First-principles data

GeTe [R3m], polar rhombohedral structure, in tension along [10-1-1], other stresses relaxed | r2SCAN meta-GGA | distance between the Ge-Te neighbours that the load stretches most (at 6.9% tensile strain): 3.584 Å | distance between the Ge-Te neighbours that the load stretches most (at 7.5% tensile strain): 3.608 Å | distance between the Ge-Te neighbours that the load stretches most (at 8.8% tensile strain): 3.658 Å | distance between the Ge-Te neighbours that the load stretches most (at 10% tensile strain): 3.707 Å | distance between the Ge-Te neighbours that the load stretches most (at 12.5% tensile strain): 3.800 Å
H-adsorbed Ag(111) (θ = 3.5 H/nm², initially adsorbate-free surface), reaction H(g) → H(surface), lateral cell area of 0.86 nm² | r²SCAN+rVV10 (remark: this method missed its lab check) | mean reaction energy (from zero up to this coverage): -2.26 eV